DFT results

short-circuited Ru(0001)/HfO₂(111)/Ru(0001) capacitor with a polar Pca2_1 film, 6 cation planes thick, hcp Ru strained to fit the film, abrupt single-domain model, polarization counted from cubic fluorite, with 1/2 O removed for each outermost cation at its top interface, polarized away from the top interface, planes counted from the interface that the polarization points away from | r²SCAN+rVV10 (remark: not checked against measurements) | layer-resolved density of states at E_F for cation layer 1 0.18 per eV per cation | layer-resolved density of states at E_F for cation layer 2 0.0085 per eV per cation | layer-resolved density of states at E_F for cation layer 3 0.00041 per eV per cation | layer-resolved density of states at E_F for cation layer 4 0.00039 per eV per cation | layer-resolved density of states at E_F for cation layer 5 0.0067 per eV per cation | layer-resolved density of states at E_F for cation layer 6 0.14 per eV per cation
a shorted capacitor of polar (Pca21) Hf0.5Zr0.5O2 (001) between Mo(110) electrodes, 8 cation planes thick, ordered alloy, bcc Mo strained to fit the film, abrupt single-domain model, polarization counted from cubic fluorite, polarized from bottom to top, with one O vacancy between cation planes 7 and 8 from the bottom, on a site that is threefold in the bulk, one per 79 Å², neutral cell, planes counted from the interface that the polarization points away from | r²SCAN+rVV10 (remark: not checked against measurements) | layer-resolved density of states at E_F for cation layer 1 0.096 per eV per cation | layer-resolved density of states at E_F for cation layer 2 0.0059 per eV per cation | layer-resolved density of states at E_F for cation layer 3 0.00032 per eV per cation | layer-resolved density of states at E_F for cation layer 4 4.2e-05 per eV per cation | layer-resolved density of states at E_F for cation layer 5 0.00026 per eV per cation | layer-resolved density of states at E_F for cation layer 6 0.0056 per eV per cation
short-circuited Ru/wz-Al₀.₆₇Sc₀.₃₃N/Ru heterostructure with all layers (0001)-oriented, 8 cation planes thick, ordered alloy with zigzag chains of the rarer cation, hcp Ru strained to fit the film, abrupt single-domain model, with 1 N added for each outermost cation at its top interface, polarized away from the top interface, planes counted from the interface that the polarization points away from | r²SCAN+rVV10 (remark: not checked against measurements) | layer-resolved density of states at E_F for cation layer 1 0.020 per eV per cation | layer-resolved density of states at E_F for cation layer 2 0.0038 per eV per cation | layer-resolved density of states at E_F for cation layer 3 0.00051 per eV per cation | layer-resolved density of states at E_F for cation layer 4 0.00020 per eV per cation | layer-resolved density of states at E_F for cation layer 5 0.00048 per eV per cation | layer-resolved density of states at E_F for cation layer 6 0.0018 per eV per cation